Simulation summary

At the PBE level, rock salt gallium mononitride shows a calculated smallest direct gap of 2.340 eV. Experiment gives GaN (wurtzite, P63mc) a band gap of 3.39 eV (298 K). According to PBEsol, HfZrTiN3 (space group P3m1) (+2.4% biaxial strain in the (0001) plane) has a density of states within about 0.2 eV of the Fermi level of 0.352 states/eV per atom, an energy relative to the unstrained cell of 17.59 meV/atom and a mean in-plane stress, positive in tension of 10.65 GPa.